Computed values

crystal, case, theory, remark, result
amorphous In-Ga-Zn-O (In:Ga:Zn = 4:1:1), "O atom (bonded to 3 In and 1 Ga at 2.06 to 2.38 Å), defect-free, quenched sample 1", r²SCAN with semicore states, such values missed their lab check; a learned potential made the glass, ¹⁷O C_Q 1.90 MHz
a-InGaZnO4 (cooling rate 3 K/ps), "O atom (bonded to 1 Ga and 3 Zn; 3.00 Å from the defect) at an O vacancy (charge +2; the missing O was bonded to 2 Ga and 1 Zn; nearest metals Ga at 1.9 Å, Ga at 2.0 Å, Zn at 2.7 Å, Zn at 2.8 Å and Zn at 3.2 Å)", HSE06 on r²SCAN geometries, "such values missed their lab check; a learned potential made the glass; the sign means little, as η is near 1", ¹⁷O C_Q 2.35 MHz
amorphous oxide of Ga and Zn in the atomic ratio 1:5, "O atom (bonded to 1 Ga and 3 Zn; 2.81 Å from the defect) at an O vacancy holding one H (charge +1; as H on metal; the missing O was bonded to 1 Ga and 3 Zn; nearest metals Zn at 1.5 Å, Zn at 2.1 Å, Zn at 2.1 Å, Ga at 2.4 Å and Zn at 3.4 Å)", DFT (r2SCAN), such values missed their lab check; a learned potential made the glass, ¹⁷O C_Q -3.56 MHz; quadrupolar asymmetry 0.75
amorphous In-Ga-Zn-O (In:Ga:Zn = 1:3:6), "O atom (bonded to 1 In, 1 Ga and 2 Zn at 1.87 to 2.36 Å), defect-free, quenched sample 3", HSE06 on r²SCAN geometries, such values missed their lab check; a learned potential made the glass, ¹⁷O C_Q -3.30 MHz
non-crystalline Ga2O3, "O atom (bonded to 3 Ga; 3.30 Å from the defect) at an O vacancy (charge +2; the missing O was bonded to 3 Ga; nearest metals Ga at 1.9 Å, Ga at 2.0 Å, Ga at 2.1 Å, Ga at 2.7 Å and Ga at 2.9 Å)", LAK on r²SCAN geometries, such values missed their lab check; a learned potential made the glass, ¹⁷O C_Q 5.67 MHz
amorphous In-Ga-Zn-O (In:Ga:Zn = 1:1:2), "O atom (bonded to 1 Ga and 2 Zn; 3.40 Å from the defect) at an O vacancy (charge 0; the missing O was bonded to 2 In and 1 Ga; nearest metals In at 2.0 Å, In at 2.4 Å, Ga at 2.6 Å, Zn at 3.1 Å and In at 3.8 Å)", LAK on r²SCAN geometries, such values missed their lab check; a learned potential made the glass, ¹⁷O C_Q 4.02 MHz
amorphous oxide of Ga and Zn in the atomic ratio 2:1, "O atom (bonded to 2 Ga and 1 Zn at 1.87 to 2.08 Å) (the lower in coupling of 2 such), defect-free, quenched sample 1", LAK on r²SCAN geometries, such values missed their lab check; a learned potential made the glass, ¹⁷O C_Q 3.52 MHz
amorphous In-Ga-Zn-O (In:Ga:Zn = 4:2:3), "O atom (bonded to 4 In; 3.91 Å from the defect) at interstitial H (charge +1; as a hydroxyl; nearest metals Zn at 2.5 Å, Zn at 2.7 Å, Zn at 2.8 Å, In at 2.9 Å and Ga at 3.6 Å)", DFT (r2SCAN), such values missed their lab check; a learned potential made the glass, ¹⁷O C_Q 1.53 MHz; quadrupolar asymmetry 0.77
amorphous Ga-Zn oxide (Ga:Zn = 5:1), "O atom (bonded to 3 Ga at 1.91 to 1.99 Å), defect-free, quenched sample 2", r²SCAN with semicore states, such values missed their lab check; a learned potential made the glass, ¹⁷O C_Q 4.99 MHz
amorphous In-Ga-Zn-O (In:Ga:Zn = 1:3:2), "O atom (bonded to 2 Ga and 1 Zn; 2.81 Å from the defect) at an O vacancy holding one H (charge -1; as H on metal; the missing O was bonded to 2 Ga and 1 Zn; nearest metals Zn at 1.2 Å, Ga at 1.8 Å, Ga at 2.2 Å, Zn at 3.1 Å and Zn at 3.6 Å)", DFT (r2SCAN), "such values missed their lab check; a learned potential made the glass; metals trap two of the electrons, and in HSE06 such forms are almost never as stable as charge +1; includes a lasting rearrangement of the glass", ¹⁷O C_Q 5.95 MHz; quadrupolar asymmetry 0.55
amorphous In-Ga-Zn oxide (In:Ga:Zn = 2:1:2), "O atom (bonded to 3 In and 1 Ga; 3.28 Å from the defect) at an O vacancy holding one H (charge +1; as H on metal; the missing O was bonded to 1 In, 1 Ga and 2 Zn; nearest metals Zn at 2.0 Å, Zn at 2.0 Å, Ga at 2.2 Å, In at 2.9 Å and Zn at 3.1 Å)", HSE06 on r²SCAN geometries, such values missed their lab check; a learned potential made the glass; includes a lasting rearrangement of the glass, ¹⁷O C_Q 3.08 MHz
amorphous In-Ga-Zn oxide (In:Ga:Zn = 2:1:1), "O atom (bonded to 1 In and 2 Ga at 1.89 to 2.06 Å), defect-free, quenched sample 5", r²SCAN with semicore states, such values missed their lab check; a learned potential made the glass, ¹⁷O C_Q 4.86 MHz
amorphous oxide of In and Zn in the atomic ratio 1:3, "O atom (bonded to 1 In and 2 Zn; to 1 In and 3 Zn without the defect; 3.03 Å from the defect) at an O vacancy holding one H (charge +1; as H on metal; the missing O was bonded to 1 In and 3 Zn; nearest metals Zn at 1.9 Å, Zn at 1.9 Å, Zn at 2.5 Å, In at 2.7 Å and In at 3.3 Å)", DFT (r2SCAN), such values missed their lab check; a learned potential made the glass; the structure isn't a minimum in HSE06, ¹⁷O C_Q -5.03 MHz; quadrupolar asymmetry 0.67
amorphous In-Ga-Zn-O (In:Ga:Zn = 5:1:3), "O atom (bonded to 3 In and 1 Zn at 1.95 to 2.24 Å), defect-free, quenched sample 3", DFT (r2SCAN), such values missed their lab check; a learned potential made the glass, ¹⁷O C_Q 3.65 MHz; quadrupolar asymmetry 0.17
amorphous In-Ga-Zn-O (In:Ga:Zn = 3:1:2), "O atom (bonded to 3 In and 1 Zn; 3.23 Å from the defect) at an O vacancy holding one H (charge -1; as H on metal; the missing O was bonded to 3 In; nearest metals In at 1.5 Å, In at 2.2 Å, Ga at 2.5 Å, In at 2.7 Å and In at 3.5 Å)", DFT (r2SCAN), "such values missed their lab check; a learned potential made the glass; it may ionize in a larger cell; metals trap two of the electrons, and in HSE06 such forms are almost never as stable as charge +1; includes a lasting rearrangement of the glass", ¹⁷O C_Q 2.42 MHz; quadrupolar asymmetry 0.81
amorphous In-Ga-Zn-O (In:Ga:Zn = 5:1:6), "O atom (bonded to 3 In and 1 Zn; 2.72 Å from the defect) at interstitial H (charge -1; as a hydroxyl; nearest metals Zn at 2.4 Å, Zn at 2.5 Å, In at 2.6 Å, In at 2.6 Å and In at 3.1 Å)", HSE06 on r²SCAN geometries, "such values missed their lab check; a learned potential made the glass; it may ionize in a larger cell; metals trap two of the electrons, and in HSE06 such forms are almost never as stable as charge +1; includes a lasting rearrangement of the glass", ¹⁷O C_Q 2.52 MHz